DFT results

According to r²SCAN, AsMn2Sb (No. 187) (remark: doubtful: it includes the strain energy of another functional's geometry) has a MnSb–MnAs mixing energy (P63/mmc endmembers as reference) of 45.35 meV atom⁻¹.